Computed values

## monoclinic La4SnBiTe2 (P2/m)
r2SCAN+rVV10 results
bulk modulus: 54 GPa

## tetragonal Sc4Pt5Ag (P4/mmm)
r²SCAN results
bulk modulus: 155 GPa

## trigonal MgNi2In2 (P-3m1)
r²SCAN results
bulk modulus: 98 GPa

## cubic V6AlGe (Pm-3)
r²SCAN results
bulk modulus: 184 GPa